First-principles data

Calculations on Cu impurity in ZrSi2 (Cmcm) (element-rich limits at μi = μi(pure element) or where a vacancy formation energy reaches zero, other compounds neglected) with optB86b-vdW on r2SCAN geometries (remark: not checked against measurements) yield a Zr-rich equilibrium activation enthalpy of interstitial diffusion, with its most stable site as the zero of energy of 3.81 eV and a Si-rich equilibrium activation enthalpy of interstitial diffusion, with its most stable site as the zero of energy of 2.80 eV.
Calculations on Au impurity in IrO2 (P4_2/mnm) (element-rich limits at μi = μi(pure element) or where a vacancy formation energy reaches zero, other compounds neglected) with optB86b-vdW on r2SCAN geometries (remark: not checked against measurements; this route is in doubt) yield an Ir-rich equilibrium activation enthalpy of interstitial diffusion, with its most stable site as the zero of energy of 3.65 eV and an O-rich equilibrium activation enthalpy of interstitial diffusion, with its most stable site as the zero of energy of 6.49 eV.
Calculations on Cr impurity in Nb (Im-3m) with RPBE on r2SCAN geometries (remark: the same calculation in r2SCAN missed its lab check) yield a Q_int (equilibrium, from the most stable site) of 2.62 eV.
With PBEsol on r2SCAN geometries, we obtain for Nb impurity in TiSi2 (Cmcm) (element-rich limits at μi = μi(pure element) or where a vacancy formation energy reaches zero, other compounds neglected) (remark: not checked against measurements) a Ti-rich equilibrium activation enthalpy of interstitial diffusion, with its most stable site as the zero of energy of 6.19 eV and a Si-rich equilibrium activation enthalpy of interstitial diffusion, with its most stable site as the zero of energy of 7.99 eV.
Calculations on dissolved Au in VN (P-6m2) (rich limits set by the pure elements or spontaneous vacancies, ignoring other compounds) with RPBE on r2SCAN geometries (remark: not checked against measurements) yield a V-rich equilibrium activation enthalpy of interstitial diffusion, with its most stable site as the zero of energy of 8.87 eV and a N-rich equilibrium activation enthalpy of interstitial diffusion, with its most stable site as the zero of energy of 10.82 eV.
Calculations on Ti impurity in V2N (P-31m) (element-rich limits at μi = μi(pure element) or where a vacancy formation energy reaches zero, other compounds neglected) with RPBE on r2SCAN geometries (remark: not checked against measurements; this route is in doubt) yield a V-rich equilibrium activation enthalpy of interstitial diffusion, with its most stable site as the zero of energy of 6.67 eV and a N-rich equilibrium activation enthalpy of interstitial diffusion, with its most stable site as the zero of energy of 7.95 eV.
Calculations on Mg impurity in ZrC (Fm-3m) (element-rich limits at μi = μi(pure element) or where a vacancy formation energy reaches zero, other compounds neglected) with PBEsol on r2SCAN geometries (remark: not checked against measurements) yield a Zr-rich equilibrium activation enthalpy of interstitial diffusion, with its most stable site as the zero of energy of 4.69 eV and a C-rich equilibrium activation enthalpy of interstitial diffusion, with its most stable site as the zero of energy of 5.66 eV.
Calculations on dissolved Nb in IrSi (Pnma) (rich limits set by the pure elements or spontaneous vacancies, ignoring other compounds) with optB86b-vdW on r2SCAN geometries (remark: not checked against measurements) yield an Ir-rich equilibrium activation enthalpy of interstitial diffusion, with its most stable site as the zero of energy of 3.60 eV and a Si-rich equilibrium activation enthalpy of interstitial diffusion, with its most stable site as the zero of energy of 4.22 eV.
With optB86b-vdW on r2SCAN geometries, we obtain for Pt impurity in WN (Pm-3m) (element-rich limits at μi = μi(pure element) or where a vacancy formation energy reaches zero, other compounds neglected) (remark: not checked against measurements) a W-rich equilibrium activation enthalpy of interstitial diffusion, with its most stable site as the zero of energy of 4.53 eV and a N-rich equilibrium activation enthalpy of interstitial diffusion, with its most stable site as the zero of energy of 5.61 eV.
With PBEsol on r2SCAN geometries, we obtain for dissolved Nb in Ti5Si3 (P63/mcm) (rich limits set by the pure elements or spontaneous vacancies, ignoring other compounds) (remark: not checked against measurements) a Ti-rich equilibrium activation enthalpy of interstitial diffusion, with its most stable site as the zero of energy of 3.29 eV and a Si-rich equilibrium activation enthalpy of interstitial diffusion, with its most stable site as the zero of energy of 4.63 eV.
Calculations on Ta impurity in Mo2C (Pbcn) (element-rich limits at μi = μi(pure element) or where a vacancy formation energy reaches zero, other compounds neglected) with RPBE on r2SCAN geometries (remark: not checked against measurements) yield a Mo-rich equilibrium activation enthalpy of interstitial diffusion, with its most stable site as the zero of energy of 7.55 eV and a C-rich equilibrium activation enthalpy of interstitial diffusion, with its most stable site as the zero of energy of 7.82 eV.
With r2SCAN, we obtain for Zn impurity in Nb4N3 (I4/mmm) (element-rich limits at μi = μi(pure element) or where a vacancy formation energy reaches zero, other compounds neglected) (remark: not checked against measurements; this route is in doubt) a Nb-rich equilibrium activation enthalpy of interstitial diffusion, with its most stable site as the zero of energy of 5.20 eV and a N-rich equilibrium activation enthalpy of interstitial diffusion, with its most stable site as the zero of energy of 6.82 eV.